First-principles data

Crystal, Symmetry, Method, Result
SrLa₃Pt, "P2₁/m, No. 11", DFT-r2SCAN, closest La–Pt contact distance 2.90 Å; closest Sr–Pt contact distance 3.23 Å
Cd₂ScTaO₆, "P2₁/c, No. 14", DFT-r2SCAN, closest Ta–O contact distance 1.99 Å; closest Sc–O contact distance 2.09 Å; closest Cd–O contact distance 2.26 Å
RbScPo₂, "R-3m, No. 166", r²SCAN+rVV10, closest Sc–Po contact distance 3.04 Å; closest Rb–Po contact distance 3.66 Å
BaSc₂Bi₂, "I4/mmm, No. 139", r²SCAN+rVV10, closest Sc–Bi contact distance 2.99 Å; closest Ba–Bi contact distance 3.79 Å
PtAu₅Zn₆, "Immm, No. 71", DFT-r2SCAN, closest Pt–Zn contact distance 2.64 Å; closest Au–Zn contact distance 2.69 Å
Cs₂ZnP₂Se₆, "P-1, No. 2", r²SCAN+rVV10, closest P–Se contact distance 2.14 Å; closest Zn–Se contact distance 2.46 Å; closest Cs–Se contact distance 3.59 Å
Ta₄Pt₅Sn₅, "I-4, No. 82", DFT-r2SCAN, closest Ta–Pt contact distance 2.60 Å; closest Pt–Sn contact distance 2.67 Å
C₄H₅ON₂I, "P-1, No. 2", r²SCAN+rVV10, closest H–N contact distance 1.01 Å; closest C–H contact distance 1.09 Å; closest C–N contact distance 1.32 Å; closest C–O contact distance 1.34 Å; dNN(C–C) 1.36 Å; closest C–I contact distance 2.06 Å
LaY2In6, P6/mmm, DFT-r2SCAN, dNN(In–In) 2.82 Å; closest Y–In contact distance 3.40 Å; closest La–In contact distance 3.43 Å
Ba2CaSe3, P-3m1, r²SCAN+rVV10, closest Ca–Se contact distance 3.05 Å; closest Ba–Se contact distance 3.26 Å
AgCd3PS6, Cc, DFT-r2SCAN, closest P–S contact distance 2.04 Å; closest Cd–S contact distance 2.48 Å; closest Ag–S contact distance 2.53 Å
ScHfCoRu, P4mm, DFT-r2SCAN, closest Hf–Co contact distance 2.73 Å; closest Hf–Ru contact distance 2.75 Å; closest Sc–Co contact distance 2.78 Å
K₃Sn(HF₂)F₆, "C2/c, No. 15", DFT-r2SCAN, closest H–F contact distance 1.13 Å; closest Sn–F contact distance 1.97 Å; closest K–F contact distance 2.60 Å
Au6ZnSb, C2/m, DFT-r2SCAN, closest Au–Zn contact distance 2.65 Å; closest Au–Sb contact distance 2.93 Å
KH₃PO₃F, "P2₁/c, No. 14", DFT-r2SCAN, closest H–O contact distance 1.01 Å; closest H–F contact distance 1.03 Å; closest H–P contact distance 1.40 Å; closest P–O contact distance 1.51 Å; closest K–F contact distance 2.63 Å
Ni₈Zn₃₆Ga₅, "P-43m, No. 215", DFT-r2SCAN, dNN(Zn–Zn) 2.42 Å; closest Ni–Zn contact distance 2.48 Å; closest Ni–Ga contact distance 2.52 Å
Na₂UNbO₆, "P4mm, No. 99", r²SCAN+U, closest Nb–O contact distance 1.80 Å; closest U–O contact distance 2.11 Å; closest Na–O contact distance 2.55 Å
TaNb₂Te₆, "C2/m, No. 12", r²SCAN+rVV10, closest Nb–Te contact distance 2.67 Å; closest Ta–Te contact distance 2.82 Å
Ca5SiO4(AsO4)2, P212121, DFT-r2SCAN, closest Si–O contact distance 1.63 Å; closest As–O contact distance 1.68 Å; closest Ca–O contact distance 2.25 Å
CaAgSn₂S₄, "P2/m, No. 10", DFT-r2SCAN, closest Sn–S contact distance 2.78 Å; closest Ca–S contact distance 2.79 Å; closest Ag–S contact distance 2.83 Å
K₃MgCd₂Cl₉, "P-3m1, No. 164", r²SCAN+rVV10, closest Mg–Cl contact distance 2.47 Å; closest Cd–Cl contact distance 2.58 Å; closest K–Cl contact distance 3.58 Å
GdAuOS, "P222₁, No. 17", DFT-r2SCAN, closest Gd–O contact distance 2.28 Å; closest Au–S contact distance 2.29 Å
Fe₂Ni₈Al, "C2/m, No. 12", DFT-r2SCAN, closest Fe–Ni contact distance 2.43 Å; dNN(Ni–Ni) 2.44 Å; closest Ni–Al contact distance 2.48 Å
CuMg₂Nb₂O₈, "C2/c, No. 15", DFT-r2SCAN, closest Nb–O contact distance 1.84 Å; closest Cu–O contact distance 1.91 Å; closest Mg–O contact distance 1.98 Å